First-principles data

compound, space group, method, computed electronic band gap [eV]
ThO, "Fm-3m, No. 225", DFT (r2SCAN), 0.00